{"compound": "Na3AsS4", "space_group": "P-421c", "system": "(001) face, 18.0 Å film", "method": "HSE06@PBE", "IP [eV]": 6.64}
{"compound": "PbHgSe2", "space_group": "R3m", "system": "2D form, 2 layers", "method": "LDA", "remark": "doubtful", "IP [eV]": 5.40}